Computed values

We ran HSE06+BSE on Al₂Hf₂O₇ in C2/m, no. 12 and found that its refractive index at 589 nm with excitons is 2.017. When Lu₂Zr₂O₇ in C2/m, no. 12 is calculated with PET-MAD-S 1.6 (machine-learned potential), the volume is 15.7 Å³ per atom.